Simulation summary

[DFT (r2SCAN)] a Si dangling bond (backed by one Ge, one O and one Si) with Sb in place of the Si near the interface of HfO2/SiO2 on Si0.75Ge0.25(001) strained to Si, 0.6 Å into the Si0.75Ge0.25 from interface 1, the upper (001) face of Si0.75Ge0.25 against SiO2 (remark: one site in one model; shallow levels aren't counted): charge state stable throughout the band gap of Si0.75Ge0.25 = 0.00 e
[TASK] O vacancy near the interface of SiO2 on Si0.75Ge0.25(110) strained to Si, 0.6 Å from interface 2 in a-SiO2, coordinated by 2 Si (remark: one site in one model; shallow levels aren't counted): charge state stable throughout the band gap of Si0.75Ge0.25 = 0.00 e